Calculated properties

| Compound | Space group | Case | Method | Remark | Result |
|---|---|---|---|---|---|
| a-InGaZnO<sub>4</sub> model prepared by cooling at 3 K/ps | - | O atom (bonded to 3 In and 1 Zn; 2.64 Å from the defect) at an O vacancy (charge +2; the missing O was bonded to 2 In and 1 Ga; nearest metals In at 2.5 Å, In at 2.6 Å, Ga at 2.6 Å, Ga at 3.2 Å and Zn at 3.2 Å) | r²SCAN | such values missed their lab check; a learned potential made the glass | ¹⁷O quadrupolar coupling constant C_Q -3.99 MHz; electric field gradient asymmetry parameter 0.33 |
| gaseous (CF3CO)2O | - | name: trifluoroacetic anhydride | B2GP-PLYP-D3(BJ)//ωB97X-D3(BJ) | - | first vertical ionization energy 11.94 eV; IP_ad 11.26 eV; EA (adiabatic) 1.23 eV |
| α-cristobalite SiO<sub>2</sub>(101) with single silanols (one OH per surface Si) at 4.9 per nm² | - | reaction O-Mo(NMe2)3* + H2O → O-Mo(NMe2)2(OH)* + HNMe2 (co-reactant's ligand exchange; following O-H* + Mo(NMe2)4 → O-Mo(NMe2)3* + HNMe2; the grafted Mo is bonded to one O of the surface), cell cross-section 1.63 nm² parallel to the surface | HSE06-D3(BJ)//r²SCAN+rVV10 | not checked against measurements; a structure isn't fully relaxed | reaction energy from separated reactants to separated products, best site found -0.25 eV; reaction energy to the adsorbed product state, referenced to the separated reactants, before desorption -0.66 eV; desorption energy of the gaseous product 0.86 eV |
| HfO<sub>2</sub> + 12.5 at.% Te (cation basis), orthorhombic Pbca, antipolar | - | no applied stress, one SQS realization with cell contents Hf<sub>28</sub>Te<sub>4</sub>O<sub>64</sub> | DFT-LDA | not checked against measurements | calculated VBM–CBM gap (counting any defect levels) 3.08 eV |
| gas-phase dissociative ionization e⁻ + TaCl3(NMe2) → TaCl2(NMe2)⁺ + Cl + 2 e⁻ | - | - | B2GP-PLYP-D3(BJ)//ωB97X-D3(BJ) | not checked against measurements | reaction threshold energy from thermochemistry at 0 K 11.01 eV |
| atomic hydrogen adsorbed on molybdenum (110) with N(CH<sub>3</sub>)<sub>2</sub> preadsorbed at 4.5 per nm² | - | 1.12 nm² of surface per periodic cell | optB88-vdW//rev-vdW-DF2 | the same calculation in rev-vdW-DF2 missed its lab check on clean surfaces | formation energy relative to H<sub>2</sub>(g) -0.67 eV; change in adsorption energy relative to the clean surface (positive = weaker binding) 0.01 eV |
| W(CO)<sub>6</sub> adsorption complex on clean Ir(111) | - | undissociated, 0.98 molecules/nm² | rev-vdW-DF2 | at best metastable, as a reacted form is lower in r2SCAN+rVV10 | shortest adsorbate–surface C–Ir distance 1.96 Å |
| gaseous NbFCl | - | name: chlorofluoroniobium | ωB97M-V without VV10//ωB97X-D3(BJ) | - | dipole moment 0.88 D |
| isolated Pd atom on suspended defect-free single-layer 2H-MoS<sub>2</sub>, strained 2% biaxially in tension | - | - | r²SCAN+rVV10 | not checked against measurements | trans-sheet penetration energy barrier measured from the as-landed position 4.21 eV |
| pair of neutral Cu and Ta atoms in vacuum | - | lowest-lying state found, central collision (b = 0), energy in the centre-of-mass frame | scalar-relativistic r²SCAN | not checked against measurements | distance of closest approach at 300 eV 0.856 Å; distance of closest approach at 1000 eV 0.648 Å; distance of closest approach at 3000 eV 0.4736 Å |
| ZnTe | F-43m | intrinsic stacking fault on (111), under 2% tensile biaxial strain in the plane, repeated every 49 Å | r²SCAN | not checked against measurements; a shift away from the gap comes only from the repetition | calculated BGN -0.017 eV; VBM shift relative to the perfect crystal -0.008 eV; CBM shift relative to the perfect crystal 0.009 eV |
| the reaction HfI2* → HfI* + I* on Si-terminated HfSi(210) (axes b < c < a) | - | - | rev-vdW-DF2 | this method missed its lab check; the top lies below the separated reactants or products | activation energy (E<sub>a</sub>) relative to the adsorbed reactant state 0.93 eV |